Calculated properties

When C32H34N2O2S2 (space group P-1) (at 1.5 GPa) is calculated with HSE06+D3(BJ) (remark: doubtful: the cell isn't fully relaxed; without LO-TO splitting), the highest zone-center phonon frequency is 3264 cm-1.
We ran MACE-MPA-0 (machine-learned potential) on rhombohedral CoFe3Nb2 (space group R-3m, no. 166) (remark: without LO-TO splitting) and found that its highest zone-center phonon frequency is 303 cm-1.
When monoclinic Fe3Pd (space group P2/m, no. 10) is calculated with PET-OMat-S (machine-learned potential) (remark: without LO-TO splitting), the highest zone-center phonon frequency is 266 cm-1.
We ran PBEsol on orthorhombic Ag4Ni3Sr2 (space group Fmmm, no. 69) (remark: without LO-TO splitting) and found that its highest zone-center phonon frequency is 200 cm-1.
When rhombohedral Al2GaNi4Y (space group R-3m, no. 166) is calculated with HSE06 (remark: without LO-TO splitting), the highest zone-center phonon frequency is 342 cm-1.
When trigonal Nb2Ru (space group P-3m1, no. 164) is calculated with MACE-MPA-0 (machine-learned potential) (remark: without LO-TO splitting), the highest zone-center phonon frequency is 236 cm-1.
We ran PET-OMat-S (machine-learned potential) on tetragonal Mo7V (space group P4/mmm, no. 123) (remark: without LO-TO splitting) and found that its highest zone-center phonon frequency is 267 cm-1.
When monoclinic Al2SSe (space group P2/m, no. 10) is calculated with PET-MAD-S 1.6 (machine-learned potential) (remark: without LO-TO splitting), the highest zone-center phonon frequency is 465 cm-1.